HSE06 hybrid DFT run on α-alumina, substitutional Hg impurity at the Al site (Hg(Al)), charge +1, spin 1, about C3 symmetry, nucleus: Al with 6 O at 1.82 to 1.97 Å, 2.9 Å from the atom with the most spin, mean of 3 alike (remark: the isotropic part lacks core polarization) finished: a_iso(²⁷Al) = -5.40 MHz, b(²⁷Al) = (A∥ − A_iso)/2 = 0.29 MHz